Q: What does DFT (PBEsol) give for HfGeO4 (No. 166)?
A: The calculated E_g is 1.55 eV.

Task: estimate the HSE06@PBE result for KBiO2 (R-3m).
Answer: calculated E_g 1.88 eV

Task: estimate the HSE06@PBE result for ordered KCl0.5I0.5 (No. 123).
Answer: calculated E_g 5.24 eV

Q: What does DFT-LDA give for Zr2Nb3C2N3 (R3m) (-1% biaxial strain in the (11-20) plane)?
A: The calculated E_g is 0.00 eV.

Task: estimate the WC result for AlGaMn4B4 (No. 65).
Answer: calculated E_g 0.00 eV

Task: estimate the LAK result for ZrSi2-type HfGe2 ((001)-plane biaxial strain: -0.5%).
Answer: calculated E_g 0.00 eV
When unstrained HfGe2 (Cmcm) is measured, the band gap is 0 eV (a metal, no gap).

Task: estimate the PBEsol0 result for zinc-blende AlP (F-43m).
Answer: calculated E_g 2.91 eV
As measured, it has a band gap of 2.45 eV (300 K, indirect).

Q: What does HSE06@PBE give for rutile ZnF2 (No. 136)?
A: The calculated E_g is 6.06 eV.
In the lab, it shows a band gap of 7.0 eV.